Relaxed structures from a DFT study of an O vacancy near the interface of SiO2 on the polar faces of GaN

They can include metastable forms and reference structures, such as a clean host or a free molecule. Learned potentials proposed many of the starting structures, and made any amorphous part.

A reaction's end (Ga79H8N75O72Si33), relaxed in HSE06:
267
Lattice="11.4786 0 0 -0.4415 11.4701 0 0.483 -0.349 25.1699" pbc="T T T"
N 8.438 7.251 0.502
N 2.334 8.869 0.452
N 4.593 11.158 0.644
N 9.386 4.225 0.698
N 6.249 4.916 0.749
N 3.222 5.766 0.71
N 0.122 6.528 0.701
N 5.394 8.048 0.679
N 1.895 0.488 0.827
N 1.013 3.499 0.842
N 10.72 9.601 0.8
N 7.714 10.385 0.849
N 10.311 1.22 0.894
N 7.201 1.96 0.904
N 4.116 2.755 0.993
Ga 10.253 7.775 1.241
Ga 4.058 9.381 1.24
Ga 11.131 4.782 1.348
Ga 8.015 5.471 1.263
Ga 1.887 7.115 1.258
Ga 7.183 8.581 1.327
Ga 1.056 10.1 1.279
Ga 6.762 0.153 1.408
Ga 3.712 0.918 1.382
Ga 8.983 2.47 1.431
Ga 2.763 4.03 1.44
Ga 4.994 6.235 1.369
Ga 0.566 1.727 1.481
Ga 5.885 3.221 1.532
Ga 9.46 10.917 1.48
N 1.897 7.071 3.248
N 10.248 7.803 3.23
N 4.095 9.346 3.236
N 3.675 0.915 3.347
N 11.147 4.752 3.308
N 8.058 5.524 3.251
N 4.984 6.284 3.309
N 7.184 8.562 3.276
N 1.022 10.096 3.26
N 6.753 0.149 3.358
N 0.582 1.702 3.404
N 8.953 2.465 3.383
N 5.869 3.219 3.443
N 2.765 4.006 3.37
N 9.418 10.87 3.404
Ga 3.212 5.799 3.947
Ga 0.119 6.55 3.894
Ga 8.506 7.288 3.929
Ga 5.411 8.074 3.928
Ga 2.344 8.842 3.924
Ga 10.746 9.567 3.932
Ga 1.904 0.396 3.959
Ga 10.289 1.194 4.013
Ga 7.194 1.93 4.011
Ga 4.082 2.708 4.004
Ga 0.996 3.498 3.988
Ga 9.377 4.268 3.954
Ga 6.314 5.026 3.978
Ga 7.638 10.339 3.968
Ga 4.544 11.104 3.969
N 1.892 0.396 5.913
N 7.175 1.932 5.945
N 0.995 3.477 5.92
N 9.37 4.261 5.906
N 6.303 5.02 5.924
N 3.227 5.78 5.893
N 0.124 6.539 5.869
N 8.505 7.293 5.893
N 5.425 8.065 5.898
N 2.348 8.844 5.889
N 10.747 9.572 5.888
N 7.636 10.337 5.922
N 4.545 11.106 5.929
N 10.286 1.178 5.961
N 4.077 2.71 5.952
Ga 8.941 2.467 6.531
Ga 11.147 4.747 6.521
Ga 1.903 7.054 6.498
Ga 10.27 7.806 6.528
Ga 9.416 10.832 6.538
Ga 6.757 0.143 6.565
Ga 3.648 0.908 6.551
Ga 0.593 1.686 6.558
Ga 5.858 3.232 6.552
Ga 2.748 4.01 6.55
Ga 8.053 5.525 6.584
Ga 4.982 6.286 6.569
Ga 7.188 8.561 6.566
Ga 4.109 9.324 6.57
Ga 1.013 10.095 6.567
N 1.925 7.051 8.428
N 6.765 0.143 8.52
N 3.641 0.907 8.503
N 0.607 1.672 8.516
N 8.921 2.458 8.459
N 5.844 3.233 8.499
N 2.718 4.015 8.491
N 11.139 4.721 8.465
N 8.032 5.515 8.549
N 4.988 6.276 8.531
N 10.261 7.804 8.484
N 7.197 8.561 8.531
N 4.125 9.319 8.546
N 1.014 10.097 8.544
N 9.434 10.815 8.489
Ga 10.268 1.177 9.006
Ga 0.156 6.525 8.994
Ga 7.164 1.952 9.125
Ga 4.05 2.733 9.058
Ga 9.371 4.225 9.12
Ga 2.33 8.8 9.136
Ga 4.546 11.137 9.118
Ga 1.907 0.398 9.222
Ga 0.975 3.465 9.175
Ga 6.264 4.988 9.234
Ga 3.212 5.777 9.17
Ga 8.51 7.288 9.192
Ga 5.46 8.029 9.199
Ga 10.748 9.548 9.2
Ga 7.673 10.345 9.162
N 10.234 1.183 10.883
N 3.988 2.758 10.943
N 0.216 6.519 10.86
N 7.123 1.953 11.074
N 9.354 4.203 11.056
N 3.224 5.766 11.093
N 2.37 8.802 11.085
N 7.74 10.368 11.11
N 4.533 11.15 11.099
N 0.896 3.43 11.195
N 6.215 4.953 11.246
N 8.507 7.269 11.172
N 5.481 8.05 11.219
N 10.792 9.484 11.241
N 1.929 0.404 11.283
Ga 4.126 9.34 11.459
Ga 11.1 4.84 11.594
Ga 6.796 0.157 11.697
Ga 3.748 1.046 11.734
Ga 0.436 1.574 11.681
Ga 8.921 2.412 11.653
Ga 5.718 3.115 11.718
Ga 10.345 7.595 11.657
Ga 9.538 10.905 11.667
Ga 2.714 3.998 11.777
Ga 8.018 5.446 11.761
Ga 1.89 7 11.772
Ga 7.266 8.62 11.88
Ga 1.094 10.031 11.927
Ga 4.911 6.265 11.951
O 10.626 6.02 13.054
O 10.946 0.311 13.171
O 4.867 2.023 13.204
H 2.72 3.92 13.305
H 1.664 6.937 13.284
O 6.632 -0.166 13.437
O 8.941 1.98 13.413
O 8.185 5.282 13.549
O 7.385 8.943 13.672
O 1.484 9.756 13.672
O 4.791 6.361 13.778
Si 9.815 0.913 14.237
Si 9.601 5.554 14.239
Si 7.058 10.358 14.397
O 8.484 11.117 14.736
Si 4.94 2.38 14.815
O 6.052 3.58 14.885
O 3.151 8.039 14.919
O 10.126 4.232 14.979
Si 2.372 9.453 14.967
O 3.529 10.596 15.026
Si 3.921 6.634 15.11
O 3.49 2.883 15.319
O 2.803 5.45 15.28
O 9.608 6.8 15.273
O 10.576 1.657 15.45
O 0.963 3.474 15.675
O 6.101 10.232 15.712
O 5.383 1.159 15.767
Si 10.878 3.175 15.935
Si 2.474 3.997 15.905
O 7.368 5.787 16.034
Si 4.727 11.037 16.025
Si 6.774 4.261 16.169
O 1.509 9.492 16.32
Si 8.512 6.895 16.443
O 4.77 6.718 16.532
O 7.898 3.247 16.713
O 8.185 8.47 16.681
O 10.505 9.806 16.919
O 5.62 4.385 17.302
O 10.338 3.289 17.477
O 2.61 4.114 17.484
Si 9.015 9.591 17.523
O 4.265 10.72 17.544
Si 0.509 9.55 17.557
O 8.105 10.915 17.715
Si 5.267 5.875 17.849
O 9.116 6.411 17.863
Si 8.809 3.148 18.056
O 0.584 8.16 18.407
O 0.937 10.776 18.544
O 6.605 6.368 18.673
O 8.533 1.769 18.832
Si 2.739 4.816 18.908
O 4.067 5.753 18.922
Si 8 0.258 19.022
O 9.351 9.136 19.044
O 8.361 4.312 19.101
Si 8.138 5.918 19.06
Si 4.432 11.186 19.091
O 6.418 0.165 19.222
O 1.459 5.75 19.225
O 4.002 1.069 19.303
Si 1.02 7.241 19.671
O 2.871 3.572 19.902
Si 1.219 -0.219 20.092
O 3.994 9.968 20.105
Si 3.152 2.04 20.287
O 1.698 1.302 20.37
O 2.313 7.898 20.39
Si 9.44 10.068 20.373
O 8.168 11.052 20.368
O 8.603 6.583 20.45
O 10.704 11.06 20.471
O 11.232 7.074 20.692
H 5.199 7.136 20.909
H 5.538 7.771 21.099
Si 2.871 9.256 21.103
O 1.63 10.308 21.079
Si 9.761 7.334 21.301
O 9.492 8.92 21.491
O 4.034 2.238 21.622
O 5.265 0.061 22.424
Si 4.835 1.548 22.82
O 9.616 6.777 22.839
O 5.527 9.006 23.422
O 4.937 4.54 23.503
O 11.062 4.656 23.541
O 1.213 7.692 23.459
O 6.075 2.291 23.555
O 9.811 2.279 23.613
O 8.371 4.465 23.648
O 2.323 5.042 23.562
O 6.919 6.605 23.644
Si 2.462 8.7 23.575
O 1.11 1.109 23.697
O 7.756 -0.232 23.814
O 4.207 6.959 23.768
O 8.212 8.665 23.819
O 1.976 10.252 23.794
Ga 5.569 10.748 23.849
O 9.876 10.664 23.824
Ga 0.784 5.955 23.909
Si 8.478 7.081 23.94
O 3.666 1.24 23.963
Si 9.805 3.817 24.044
Ga 6.611 4.047 23.968
Ga 10.845 0.904 24.091
Si 3.764 5.406 24.089
Si 5.683 7.599 24.087
Si 2.372 0.323 24.241
Si 8.415 10.189 24.252
H 1.518 3.113 24.99
H 11.139 9.36 24.954
H 7.646 1.576 25.051
H 4.652 2.409 25.149

A reaction's end (Ga79H8N75O72Si33), relaxed in HSE06:
267
Lattice="11.4786 0 0 -0.4415 11.4701 0 0.483 -0.349 25.1699" pbc="T T T"
N 8.45 7.195 0.514
N 2.212 8.779 0.62
N 4.546 11.064 0.643
N 9.338 4.146 0.72
N 5.39 7.975 0.718
N 1.869 0.41 0.849
N 6.212 4.852 0.759
N 3.165 5.698 0.786
N 0.069 6.426 0.809
N 10.285 1.161 0.927
N 7.157 1.887 0.917
N 0.979 3.429 0.877
N 10.677 9.552 0.888
N 7.683 10.326 0.873
N 4.077 2.679 1.007
Ga 7.98 5.413 1.264
Ga 10.23 7.715 1.303
Ga 7.173 8.517 1.35
Ga 4.032 9.297 1.26
Ga 6.713 0.078 1.411
Ga 3.688 0.843 1.393
Ga 11.076 4.685 1.404
Ga 4.958 6.165 1.394
Ga 1.821 6.992 1.375
Ga 0.981 10.074 1.428
Ga 0.542 1.659 1.508
Ga 8.938 2.398 1.451
Ga 5.847 3.158 1.544
Ga 2.73 3.95 1.486
Ga 9.412 10.869 1.522
N 8.029 5.475 3.262
N 4.954 6.228 3.336
N 1.861 7.008 3.331
N 10.221 7.753 3.288
N 7.161 8.51 3.3
N 4.06 9.284 3.256
N 6.716 0.092 3.368
N 3.646 0.859 3.365
N 0.556 1.647 3.432
N 8.918 2.41 3.403
N 2.734 3.945 3.411
N 11.111 4.688 3.357
N 0.986 10.053 3.355
N 9.382 10.823 3.443
N 5.838 3.166 3.457
Ga 0.078 6.488 3.947
Ga 5.386 8.02 3.946
Ga 1.881 0.361 4.01
Ga 10.259 1.148 4.039
Ga 7.16 1.873 4.024
Ga 4.058 2.651 4.027
Ga 0.965 3.442 4.023
Ga 9.336 4.213 3.978
Ga 6.288 4.974 3.992
Ga 3.191 5.737 3.987
Ga 8.475 7.235 3.959
Ga 2.319 8.786 3.972
Ga 10.7 9.518 3.988
Ga 7.602 10.29 3.991
Ga 4.513 11.047 3.986
N 0.971 3.439 5.95
N 9.344 4.225 5.926
N 6.282 4.983 5.938
N 3.208 5.74 5.924
N 0.099 6.499 5.912
N 8.48 7.255 5.918
N 5.402 8.028 5.914
N 2.327 8.808 5.926
N 10.721 9.536 5.931
N 7.61 10.301 5.943
N 4.521 11.066 5.945
N 1.87 0.363 5.952
N 10.263 1.144 5.983
N 7.15 1.894 5.958
N 4.055 2.671 5.973
Ga 8.916 2.433 6.545
Ga 11.12 4.708 6.549
Ga 1.884 7.016 6.524
Ga 6.732 0.108 6.578
Ga 3.63 0.871 6.573
Ga 0.569 1.654 6.587
Ga 5.837 3.199 6.564
Ga 2.725 3.973 6.571
Ga 8.029 5.488 6.603
Ga 4.964 6.25 6.589
Ga 10.243 7.77 6.558
Ga 7.164 8.525 6.583
Ga 4.091 9.288 6.593
Ga 0.991 10.06 6.597
Ga 9.39 10.802 6.559
N 1.916 7.031 8.448
N 6.749 0.124 8.53
N 3.627 0.884 8.518
N 0.589 1.654 8.537
N 8.908 2.442 8.469
N 5.829 3.218 8.508
N 2.697 3.998 8.506
N 11.123 4.699 8.489
N 4.974 6.259 8.548
N 10.246 7.783 8.506
N 7.182 8.54 8.543
N 9.42 10.797 8.503
N 8.017 5.494 8.562
N 4.113 9.3 8.565
N 1 10.075 8.568
Ga 10.251 1.16 9.019
Ga 0.146 6.506 9.004
Ga 7.152 1.937 9.125
Ga 4.032 2.717 9.053
Ga 9.356 4.209 9.137
Ga 4.532 11.118 9.128
Ga 1.889 0.381 9.234
Ga 0.959 3.445 9.199
Ga 6.253 4.975 9.245
Ga 3.2 5.758 9.188
Ga 8.497 7.267 9.204
Ga 5.447 8.012 9.216
Ga 2.319 8.78 9.156
Ga 10.731 9.53 9.216
Ga 7.66 10.325 9.163
N 10.221 1.181 10.891
N 3.971 2.76 10.93
N 0.221 6.52 10.864
N 7.121 1.958 11.066
N 9.348 4.207 11.074
N 3.221 5.761 11.11
N 2.368 8.798 11.103
N 7.736 10.363 11.103
N 4.527 11.149 11.111
N 0.885 3.424 11.216
N 8.504 7.263 11.173
N 5.478 8.053 11.232
N 1.919 0.403 11.278
N 6.213 4.961 11.255
N 10.78 9.485 11.254
Ga 4.122 9.34 11.481
Ga 11.097 4.845 11.599
Ga 6.797 0.162 11.672
Ga 3.733 1.048 11.7
Ga 0.422 1.569 11.713
Ga 8.915 2.415 11.658
Ga 5.713 3.129 11.694
Ga 10.343 7.593 11.668
Ga 9.532 10.908 11.667
Ga 2.706 3.992 11.79
Ga 8.015 5.449 11.781
Ga 1.887 6.995 11.789
Ga 7.272 8.616 11.871
Ga 1.086 10.034 11.921
Ga 4.907 6.269 11.963
O 10.629 6.077 13.036
O 11.003 0.378 13.165
O 4.902 2.144 13.168
H 2.711 3.921 13.32
H 1.673 6.933 13.303
O 6.698 -0.157 13.412
O 8.969 2.018 13.424
O 8.204 5.33 13.573
O 7.463 8.949 13.655
O 1.442 9.771 13.669
O 4.794 6.413 13.785
Si 9.866 0.964 14.236
Si 9.631 5.604 14.237
Si 7.139 10.37 14.362
O 8.562 11.133 14.696
Si 5.009 2.533 14.755
O 6.084 3.757 14.843
O 3.616 10.671 14.768
O 10.213 4.273 14.912
O 3.172 8.116 14.909
Si 2.425 9.548 14.907
Si 3.939 6.711 15.122
O 3.572 2.965 15.348
O 2.834 5.52 15.335
O 9.668 6.839 15.28
O 10.612 1.713 15.456
O 5.561 1.271 15.564
O 1.033 3.508 15.675
O 6.15 10.271 15.654
Si 4.803 11.169 15.771
Si 10.941 3.238 15.909
Si 2.53 4.054 15.942
O 7.379 5.939 16.024
Si 6.805 4.407 16.14
O 1.644 9.691 16.302
Si 8.557 7.005 16.427
O 4.794 6.83 16.535
O 8.264 8.588 16.63
O 7.947 3.398 16.662
O 10.584 9.911 16.785
O 4.212 11.049 17.248
O 5.658 4.5 17.286
O 10.391 3.427 17.434
Si 9.115 9.715 17.441
O 2.64 4.14 17.53
Si 0.561 9.638 17.473
O 8.213 11.044 17.605
Si 5.286 5.982 17.849
O 9.129 6.531 17.86
Si 8.861 3.284 18.003
O 0.57 8.188 18.222
O 0.922 10.812 18.539
O 6.614 6.477 18.686
Si 4.921 0.022 18.762
O 8.639 1.889 18.758
Si 8.08 0.387 18.895
Si 2.758 4.908 18.928
O 4.078 5.856 18.908
O 6.485 0.363 18.964
Si 8.15 6.022 19.047
O 9.481 9.291 18.968
O 4.078 1.357 19.13
O 8.386 4.418 19.066
O 1.463 5.84 19.201
Si 1.01 7.355 19.546
O 4.018 10.183 19.574
O 2.916 3.72 19.994
Si 1.28 -0.136 20.077
Si 3.193 2.152 20.236
O 2.305 8.101 20.152
O 1.739 1.406 20.251
Si 9.487 10.17 20.334
O 8.218 11.165 20.251
O 8.625 6.667 20.437
O 11.251 7.242 20.618
Si 3.062 9.454 20.649
O 10.792 11.1 20.556
O 1.848 10.481 21.005
Si 9.781 7.427 21.276
O 9.438 9.003 21.442
O 4.047 2.159 21.602
H 3.912 9.085 21.749
O 5.259 -0.042 22.386
Si 4.837 1.446 22.798
O 9.656 6.798 22.797
H 3.179 8.172 23.105
O 5.556 8.882 23.445
O 6.12 2.148 23.509
O 9.807 2.194 23.627
O 10.994 4.601 23.579
O 2.259 5.144 23.602
O 1.111 1.045 23.723
O 4.758 4.18 23.695
O 8.315 4.334 23.651
O 7.006 6.52 23.666
O 7.721 -0.306 23.835
O 4.427 6.675 23.802
O 0.811 7.736 23.778
O 8.227 8.62 23.835
O 1.933 10.155 23.801
Ga 5.54 10.632 23.818
Si 8.539 7.05 23.938
O 9.865 10.608 23.868
O 3.674 1.115 23.954
Ga 6.552 3.913 23.979
Ga 0.665 5.914 24.01
Si 2.167 8.565 24.033
Ga 10.848 0.839 24.123
Si 9.754 3.727 24.064
Si 5.759 7.487 24.119
Si 3.728 5.279 24.166
Si 2.361 0.228 24.253
Si 8.398 10.14 24.276
H 1.478 3.042 25.025
H 11.114 9.287 25.04
H 7.601 1.503 25.062
H 4.582 2.364 25.161
